First-principles data

With DFT-PBE, we obtain for Cd2 Mg1 Te8 Zn5 (space group P3m1) a ρ of 5.254 g/cc, an average nearest-neighbor distance of 2.709 Å, a unit cell dimension a of 4.450 Å, a length of lattice vector c of 29.43 Å and an average of the 4 shortest interatomic distances from the Te site of 2.738 Å. With DFT-PBEsol, we obtain for C2 Si1 Ti1 (space group P63mc) a ρ of 3.591 g/cc, an average nearest-neighbor distance of 1.913 Å, a unit cell dimension a of 3.222 Å, a length of lattice vector c of 10.29 Å and an average of the 4 shortest interatomic distances from the Ti site of 2.001 Å. With DFT-PBEsol, we obtain for Mn2 Sb1 (space group P4/nmm) (spins antiparallel between neighbouring (110) planes) a ρ of 8.271 g/cc and an average nearest-neighbor distance of 2.600 Å. Measurements on Mn2 Sb1 (tetragonal, P4/nmm) find a density of 7 g/cm³ (298 K). With DFT-PBEsol, we obtain for Pt1 Te4 V1 (space group P-3m1) a ρ of 8.420 g/cc, an average nearest-neighbor distance of 2.695 Å, a unit cell dimension a of 3.917 Å, a length of lattice vector c of 11.23 Å and an average of the 6 shortest interatomic distances from the V site of 2.727 Å. With DFT-PBEsol, we obtain for Co6 Cu1 Ni1 (space group Pm) a ρ of 9.419 g/cc, an average nearest-neighbor distance of 2.427 Å, a unit cell dimension a of 4.288 Å, a unit-cell edge length b of 2.438 Å, a length of lattice vector c of 8.126 Å and a ∠(a, c) of the conventional cell of 99.13 °. With DFT-PBEsol, we obtain for Al1 As1 P1 Tl1 (space group Pmm2) a ρ of 5.657 g/cc, an average nearest-neighbor distance of 2.465 Å, a unit cell dimension a of 4.099 Å, a unit-cell edge length b of 4.135 Å, a length of lattice vector c of 5.841 Å and an average of the 4 shortest interatomic distances from the Tl site of 2.623 Å. Calculations on hcp Y with DFT-PBEsol yield a ρ of 4.731 g/cc, an average nearest-neighbor distance of 3.476 Å, a unit cell dimension a of 3.595 Å, a length of lattice vector c of 5.575 Å and an average of the 12 shortest interatomic distances from the Y site of 3.536 Å. When it is measured, the density is 4.469 g/cm³ (α, hcp) and a = 3.67 Å (hcp, 99.5% pure). With DFT-r2SCAN, we obtain for Au1 Br1 Ga1 N1 (space group R3m) a ρ of 8.370 g/cc, an average nearest-neighbor distance of 2.354 Å, a unit cell dimension a of 3.266 Å and an average of the 6 shortest interatomic distances from the Br site of 3.044 Å. Calculations on Fe2IrNi3B6 (space group Amm2) with DFT-PBEsol yield a ρ of 9.164 g/cc, an average nearest-neighbor distance of 1.962 Å, a unit cell dimension a of 3.055 Å, a unit-cell edge length b of 8.777 Å, a length of lattice vector c of 7.364 Å and an average of the 7 shortest interatomic distances from the Ir site of 2.223 Å. Calculations on fluorite-type LuH2 (biaxial ε∥ = -3%, (001) plane) with DFT-r2SCAN yield a ρ of 9.711 g/cc, an average nearest-neighbor distance of 2.144 Å, a shortest H–X distance (X in the first shell) of 2.144 Å, a longest H–X distance (X = first-shell neighbor) of 2.144 Å and a (001) out-of-plane strain of 2.701 %. Measurements on unstrained LuH2 (fluorite, Fm-3m) find a density of 9.22 g/cm³. Calculations on Ge1 S2 (space group P42/mnm) with DFT-PBE yield a ρ of 3.631 g/cc, an average nearest-neighbor distance of 2.350 Å, a unit cell dimension a of 6.008 Å, a length of lattice vector c of 3.465 Å and an average of the 3 shortest interatomic distances from the S site of 2.454 Å. When Ge1 S2 (orthorhombic, Fdd2) is measured, the density is 2.94 g/cm³ (287 K). Calculations on La1 O6 Pb2 Ta1 (space group R-3) with DFT-PBE yield a ρ of 8.656 g/cc, an average nearest-neighbor distance of 2.175 Å, a unit cell dimension a of 6.222 Å, a length of lattice vector c of 14.25 Å and an average of the 3 shortest interatomic distances from the Pb site of 2.593 Å. Calculations on Ag1 Au1 Sn2 (space group Imm2) with DFT (LDA) yield a ρ of 10.37 g/cc, an average nearest-neighbor distance of 2.760 Å, a unit cell dimension a of 4.267 Å, a unit-cell edge length b of 10.96 Å, a length of lattice vector c of 7.428 Å and an average of the 8 shortest interatomic distances from the Ag site of 2.803 Å. With PBE+D3(BJ), we obtain for trigonal Te (space group P3121) a ρ of 6.614 g/cc, an average nearest-neighbor distance of 2.917 Å, a unit cell dimension a of 4.310 Å, a length of lattice vector c of 5.975 Å and an average of the 2 shortest interatomic distances from the Te site of 2.917 Å. Experimentally, it has a density of 6.25 g/cm³ (hexagonal-rhombohedral) and a = 4.45 Å (hex). With DFT-PBEsol, we obtain for N2 Sc1 Y1 (space group P3m1) a ρ of 4.439 g/cc, an average nearest-neighbor distance of 2.179 Å, a unit cell dimension a of 3.835 Å, a length of lattice vector c of 4.755 Å and an average of the 4 shortest interatomic distances from the Y site of 2.247 Å. Calculations on O8 Ru3 W1 (space group R-3) with DFT-PBEsol yield a ρ of 8.885 g/cc, an average nearest-neighbor distance of 1.969 Å, a unit cell dimension a of 6.834 Å, a length of lattice vector c of 8.525 Å and an average of the 6 shortest interatomic distances from the Ru site of 1.998 Å. With DFT-PBEsol, we obtain for B3 C5 K1 (space group Amm2) a ρ of 1.722 g/cc, an average nearest-neighbor distance of 1.631 Å, a unit cell dimension a of 5.421 Å, a unit-cell edge length b of 4.911 Å, a length of lattice vector c of 9.530 Å and an average of the 12 shortest interatomic distances from the K site of 3.106 Å. Calculations on C5 Nb2 Ta3 (space group C2/m) with DFT-r2SCAN yield a ρ of 11.70 g/cc, an average nearest-neighbor distance of 2.226 Å, a unit cell dimension a of 9.996 Å, a unit-cell edge length b of 4.477 Å, a length of lattice vector c of 7.070 Å and a ∠(a, c) of the conventional cell of 135.0 °. With DFT-PBE, we obtain for BAl5N6 (space group R32) a ρ of 3.231 g/cc, an average nearest-neighbor distance of 1.737 Å, a unit cell dimension a of 5.404 Å, a length of lattice vector c of 14.01 Å and an average of the 5 shortest interatomic distances from the B site of 1.975 Å. With DFT-PBE, we obtain for cubic SrVO3 (space group Pm-3m) (spins antiparallel between neighbouring (001) planes) a ρ of 5.367 g/cc and an average nearest-neighbor distance of 2.091 Å. With DFT-PBEsol, we obtain for O5 Sn3 Zn2 (space group I4/mmm) a ρ of 6.138 g/cc, an average nearest-neighbor distance of 2.066 Å, a unit cell dimension a of 3.317 Å, a length of lattice vector c of 27.88 Å and an average of the 6 shortest interatomic distances from the Sn site of 2.571 Å. With DFT-r2SCAN, we obtain for PdSe (space group P63/mmc) a ρ of 8.360 g/cc, an average nearest-neighbor distance of 2.644 Å, a unit cell dimension a of 3.835 Å, a length of lattice vector c of 5.782 Å and an average of the 6 shortest interatomic distances from the Se site of 2.644 Å. When PdSe (P42/m) is measured, the density is 7.8 g/cm³. Calculations on Al1 In1 P2 (space group P-4m2) with DFT-PBEsol yield a ρ of 3.718 g/cc and an average nearest-neighbor distance of 2.420 Å. Calculations on HfZr2N3 (space group C2/m) (C2/m order with 50% unlike pairs) with DFT-PBEsol yield a ρ of 9.576 g/cc, an average nearest-neighbor distance of 2.248 Å, a unit cell dimension a of 16.66 Å, a unit-cell edge length b of 3.205 Å, a length of lattice vector c of 5.552 Å and a ∠(a, c) of the conventional cell of 109.4 °.